We ran r²SCAN on Ni1 Si1 (space group #194) and found that its density of states within about 0.2 eV of the Fermi level is 0.402 states/eV per atom and its mean Fermi velocity is 7.711 10⁵ m/s.
We ran MS-PBEl on C4 Si2 V1 W1 (space group #156) and found that its density of states within about 0.2 eV of the Fermi level is 0.309 states/eV per atom.
When Cu1 Ga1 Rh2 (space group #225) is calculated with mBEEF, the density of states within about 0.2 eV of the Fermi level is 0.816 states/eV per atom and the mean Fermi velocity is 4.214 10⁵ m/s.
When Ag1 Pd1 (space group #12) is calculated with HSE06, the density of states within about 0.2 eV of the Fermi level is 0.238 states/eV per atom and the mean Fermi velocity is 9.038 10⁵ m/s.
We ran LDA on As1 Ba4 (space group #221) and found that its density of states within about 0.2 eV of the Fermi level is 1.433 states/eV per atom.
We ran PBEsol+U on ordered Ba0.5Ca1.5Zn (space group #99) and found that its density of states within about 0.2 eV of the Fermi level is 0.848 states/eV per atom.
We ran rVV10 on Hf2 S2 Se4 Ti1 (space group #156) (-3% biaxial strain in the (0001) plane) and found that its density of states within about 0.2 eV of the Fermi level is 0.191 states/eV per atom, its energy relative to the unstrained cell is 19.08 meV/atom and its mean in-plane stress, positive in tension is -4.461 GPa.
We ran HSE06 on CaNi2Ge2 (space group I4/mmm) and found that its density of states within about 0.2 eV of the Fermi level is 0.454 states/eV per atom.
We ran PBEsol+SOC on Ti2 Zn1 (space group #194) and found that its density of states within about 0.2 eV of the Fermi level is 1.736 states/eV per atom.
When Fe2 Ga1 Y2 (space group #71) (on the lattice of Y2Ru2Ga) is calculated with r²SCAN, the density of states within about 0.2 eV of the Fermi level is 0.740 states/eV per atom, the spin polarisation near the Fermi level is -38.67 % and the largest spin moment on one atom is 2.609 μB.
We ran r²SCAN on Co1 Ru1 Sc1 Zr1 (space group #99) (-2.4% biaxial strain in the (100) plane) and found that its density of states within about 0.2 eV of the Fermi level is 0.417 states/eV per atom, its mean Fermi velocity is 3.663 10⁵ m/s, its energy relative to the unstrained cell is 20.29 meV/atom and its mean in-plane stress, positive in tension is -8.249 GPa.
When La2SbO2 (space group I4/mmm) is calculated with LDA, the density of states within about 0.2 eV of the Fermi level is 0.173 states/eV per atom.
When Ru3 Ti4 W1 (space group #123) (on the lattice of Ti4WCo3) is calculated with GGA-PBEsol (remark: doubtful), the density of states within about 0.2 eV of the Fermi level is 0.547 states/eV per atom.
When Ca1 In2 Ni3 (space group #191) is calculated with GGA-PBEsol, the density of states within about 0.2 eV of the Fermi level is 0.429 states/eV per atom, the shear modulus (Hill average) is 55.32 GPa, the Young's modulus (Hill average) is 140.3 GPa, the elastic constant C11 is 153.2 GPa, the elastic constant C12 is 52.19 GPa and the elastic constant C13 is 73.01 GPa.
When Li1 Ru2 Si1 (space group #225) (on the lattice of LiCo2Si) is calculated with r²SCAN, the density of states within about 0.2 eV of the Fermi level is 0.710 states/eV per atom and the mean Fermi velocity is 6.766 10⁵ m/s.
When Cu1 Ir1 Zr1 (space group #63) is calculated with GGA-PBEsol, the density of states within about 0.2 eV of the Fermi level is 0.581 states/eV per atom.
When Hf2TaAu (space group P4/mmm) is calculated with GGA-PBEsol, the density of states within about 0.2 eV of the Fermi level is 0.908 states/eV per atom, the mean Fermi velocity is 4.218 10⁵ m/s, the Drude plasma energy (mean over directions) is 5.416 eV, the Drude plasma energy (in the basal plane) is 5.762 eV, the Drude plasma energy (along c) is 4.646 eV and the resistivity times mean free path, ρλ (mean over directions) is 8.423 10⁻¹⁶ Ω m².
When Heusler Zr2TiAl is calculated with SCAN+rVV10, the density of states within about 0.2 eV of the Fermi level is 0.725 states/eV per atom, the mean Fermi velocity is 3.114 10⁵ m/s, the spin polarisation near the Fermi level is -25.50 % and the largest spin moment on one atom is 1.473 μB.
We ran vdW-DF-cx on Cu3AsTe4 (space group I-42m) and found that its density of states within about 0.2 eV of the Fermi level is 0.393 states/eV per atom.
When Ti1 W3 (space group #123) is calculated with HSE06, the density of states within about 0.2 eV of the Fermi level is 0.672 states/eV per atom and the mean Fermi velocity is 6.740 10⁵ m/s.
When LaTi2NiPd (space group I4mm) is calculated with r²SCAN, the density of states within about 0.2 eV of the Fermi level is 0.898 states/eV per atom.
When Ni1 Ru2 (space group #164) (+2.4% biaxial strain in the (0001) plane) is calculated with r²SCAN, the density of states within about 0.2 eV of the Fermi level is 1.406 states/eV per atom, the mean Fermi velocity is 3.602 10⁵ m/s, the Drude plasma energy (mean over directions) is 7.225 eV, the Drude plasma energy (in the basal plane) is 7.803 eV, the Drude plasma energy (along c) is 5.900 eV and the resistivity times mean free path, ρλ (mean over directions) is 4.547 10⁻¹⁶ Ω m².
When Ga2 Ni1 Rh3 (space group #164) (+2.25% shear strain between [0001] and [11-20]) is calculated with PBEsol+SOC, the density of states within about 0.2 eV of the Fermi level is 0.903 states/eV per atom, the largest spin moment on one atom is 0.588 μB and the largest orbital moment on one atom, in size is 0.079 μB.
When Nb1 Sb2 (space group #71) is calculated with MVS, the density of states within about 0.2 eV of the Fermi level is 0.852 states/eV per atom.